{"compound": "vaterite-type GdBO3", "space_group": "#15", "system": "600 K", "method": "r2SCAN meta-GGA", "upper cut-off frequency enclosing 50% of the integrated spectral thermal conductivity κ(ω) [cm⁻¹]": 60, "upper cut-off frequency enclosing 90% of the integrated spectral thermal conductivity κ(ω) [cm⁻¹]": 159}
{"compound": "CrAg2O4", "space_group": "#227", "method": "r2SCAN meta-GGA", "average on-site harmonic force constant for silver [N/m]": 54, "average on-site harmonic force constant for chromium [N/m]": 875, "average on-site harmonic force constant for oxygen [N/m]": 215}
{"compound": "ZnCaOSe", "space_group": "#186", "method": "r2SCAN meta-GGA", "highest longitudinal-optic (LO) polar mode frequency [cm⁻¹]": 605}
{"compound": "SrLi4P2", "space_group": "#166", "system": "conduction-band electrons", "method": "r2SCAN with spin–orbit coupling", "peak thermoelectric power factor per relaxation time at 300 K [×10¹⁰ W/(m K² s)]": 13, "peak thermoelectric power factor per relaxation time at 600 K [×10¹⁰ W/(m K² s)]": 36, "peak thermoelectric power factor per relaxation time at 900 K [×10¹⁰ W/(m K² s)]": 62}
{"compound": "NiMgTb", "space_group": "#63", "method": "r2SCAN meta-GGA", "rms vibrational amplitude of Tb in the a direction at 298 K [Å]": 0.090, "u_rms(Tb) along b at 298 K [Å]": 0.097, "r.m.s. amplitude of thermal vibration of Tb along the c-axis at T = 298 K [Å]": 0.094, "rms vibrational amplitude of Mg in the a direction at 298 K [Å]": 0.132, "u_rms(Mg) along b at 298 K [Å]": 0.105, "r.m.s. amplitude of thermal vibration of Mg along the c-axis at T = 298 K [Å]": 0.127}
{"compound": "ZnBeS2", "space_group": "I-42d", "system": "at 300 K", "method": "r2SCAN meta-GGA", "upper cut-off frequency enclosing 50% of the integrated spectral thermal conductivity κ(ω) [cm⁻¹]": 55, "upper cut-off frequency enclosing 90% of the integrated spectral thermal conductivity κ(ω) [cm⁻¹]": 99}
{"compound": "Cs3In2Br9", "space_group": "P63/mmc", "method": "r2SCAN+rVV10", "percent change in lattice parameter a per 1% change in volume": 0.32, "percent change in lattice parameter c per 1% change in volume": 0.37}
{"compound": "PdTb2BaO5", "space_group": "#127", "system": "300 K", "method": "r2SCAN meta-GGA", "κ_lat (a axis) [W/mK]": 3.0, "κph ∥ b [W/mK]": 3.0, "lattice part of the thermal conductivity along c [W/mK]": 3.9}
{"compound": "Sr2ZrO4", "space_group": "Pbam", "system": "at 300 K", "method": "r2SCAN meta-GGA", "κ_lat (a axis) [W/mK]": 5.1, "κph ∥ b [W/mK]": 5.4, "lattice part of the thermal conductivity along c [W/mK]": 9.2}
{"compound": "InSbS3", "space_group": "Pnma", "method": "r2SCAN+rVV10", "remark": "without LO-TO splitting", "highest-frequency Γ mode without LO–TO splitting [cm⁻¹]": 323}
{"compound": "HfMg6O8", "space_group": "#225", "system": "p-type conduction", "method": "r2SCAN with spin–orbit coupling", "Seebeck coefficient at 600 K and a carrier concentration of 1e+18 cm⁻³ [μV/K]": 834, "Seebeck coefficient at 600 K and a carrier concentration of 1e+19 cm⁻³ [μV/K]": 636, "Seebeck coefficient at 600 K and a carrier concentration of 1e+20 cm⁻³ [μV/K]": 437, "Seebeck coefficient at 600 K and a carrier concentration of 1e+21 cm⁻³ [μV/K]": 238}
{"compound": "Bi2Sr4O", "space_group": "#139", "system": "conduction-band electrons", "method": "r2SCAN with spin–orbit coupling", "remark": "The undoped crystal's own electrons and holes change the coefficient by 10 μV/K or more up to 10¹⁸ per cm³ at 900 K, and the second set's often at heavier doping and lower temperature too. Those values hang on the gap, and on giving electrons and holes the same relaxation time. r2SCAN usually makes a gap too narrow. HSE06 gives these bands a gap of 0.86 eV", "peak thermoelectric power factor per relaxation time at 300 K [×10¹⁰ W/(m K² s)]": 3.3, "peak thermoelectric power factor per relaxation time at 600 K [×10¹⁰ W/(m K² s)]": 13, "peak thermoelectric power factor per relaxation time at 900 K [×10¹⁰ W/(m K² s)]": 26}
{"compound": "SnH5C2PO3", "space_group": "#9", "system": "p-type conduction", "method": "HSE06 with spin–orbit coupling", "Seebeck coefficient at 600 K and a carrier concentration of 1e+18 cm⁻³ [μV/K]": 798, "Seebeck coefficient at 600 K and a carrier concentration of 1e+19 cm⁻³ [μV/K]": 600, "Seebeck coefficient at 600 K and a carrier concentration of 1e+20 cm⁻³ [μV/K]": 401, "Seebeck coefficient at 600 K and a carrier concentration of 1e+21 cm⁻³ [μV/K]": 201}
{"compound": "ZrLa3Sb5", "space_group": "#193", "method": "r2SCAN+rVV10", "La-projected mean phonon frequency [cm⁻¹]": 101, "Zr-projected mean phonon frequency [cm⁻¹]": 155, "Sb-projected mean phonon frequency [cm⁻¹]": 108}
{"compound": "V2AgTlO6", "space_group": "#15", "system": "p-type conduction", "method": "r2SCAN with spin–orbit coupling", "remark": "The holes are so heavy that they may hop rather than move in bands, which the calculation assumes", "Seebeck coefficient at 300 K and a carrier concentration of 1e+18 cm⁻³ [μV/K]": 802, "Seebeck coefficient at 300 K and a carrier concentration of 1e+19 cm⁻³ [μV/K]": 604, "Seebeck coefficient at 300 K and a carrier concentration of 1e+20 cm⁻³ [μV/K]": 406, "Seebeck coefficient at 300 K and a carrier concentration of 1e+21 cm⁻³ [μV/K]": 205}
{"compound": "AlGeP", "space_group": "#156", "method": "HSE06 with spin–orbit coupling", "intrinsic Seebeck coefficient along the a axis at 600 K [μV/K]": 196, "intrinsic Seebeck coefficient along the a axis at 900 K [μV/K]": 70, "intrinsic Seebeck coefficient along the c axis at 600 K [μV/K]": -1166, "intrinsic Seebeck coefficient along the c axis at 900 K [μV/K]": -866}